{"formula": "MoTaW2", "sg": "C2/c, no. 15", "case": "(001)-oriented surface, 4.5 Å slab", "xc": "PBEsol", "surface formation energy [J/m²]": 3.2}
{"formula": "bcc Fe", "sg": "Im-3m", "case": "(001) surface, 9.9 Å film", "xc": "PW91", "near-Fermi-level density of states (DOS, window half-width ≈ 0.2 eV) [states/eV per atom]": 1.189, "spin polarization near the Fermi level [%]": -6.96, "maximum site-projected spin moment [μ_B]": 2.922}
{"formula": "HfN4Ti2Zr", "sg": "I4/mmm, no. 139", "case": "(100)-oriented surface, 11.0 Å slab", "xc": "PBEsol", "theoretical bandgap [eV]": 0.0}
{"formula": "GeLaO8SiTa", "sg": "I-4m2, no. 119", "xc": "PBEsol", "polycrystalline transverse sound velocity [km s⁻¹]": 3.441, "elastic-constant Debye temperature TD [K]": 499.9}
{"formula": "CoSi2", "case": "film, in (111) orientation,, thickness of about 9 Å, with substitution of the outermost Si by Ti", "xc": "PBE", "near-Fermi-level density of states (DOS, window half-width ≈ 0.2 eV) [states/eV per atom]": 0.805}
{"formula": "LiNbO3-type LiO3Ta", "case": "Zr_Ta center, 1 of 8 replaced", "xc": "PBE", "remark": "doubtful: it includes the strain energy of another functional's geometry", "substitutional energy [eV]": 1.5}
{"formula": "Pd5Cu2", "sg": "C2/m", "case": "(100) surface, 10.9 Å film", "xc": "WC", "remark": "doubtful: it includes the strain energy of another functional's geometry", "surface formation energy [J/m²]": 1.8}
{"formula": "FeRu2Sn", "sg": "Fm-3m, no. 225", "case": "(110)-oriented surface, 4.3 Å slab", "xc": "MACE-MPA-0 (machine-learned potential)", "surface formation energy [J/m²]": 1.5}